Calculated properties

According to DFT (PBEsol), the Sr2Cu2ZnO2Se2 (100) surface in I4/mmm, No. 139 (t_film = 4.0 Å) has an electron affinity χ of 2.9 eV.